DFT results

At the r2SCAN+rVV10 level, the reaction O-H* + BCl3 + pyridine → O-BCl2* + pyridine·HCl (first ligand exchange) on low-cristobalite SiO<sub>2</sub>(101) carrying 4.9 single (Q³) SiOH groups per 100 Å² (slab area 1.63 nm² per cell) shows a zero-point correction to the co-adsorption energy of both molecules before reaction of 0.12 eV and a zero-point contribution to the reaction energy, with reactants and products each at infinite separation of -0.04 eV.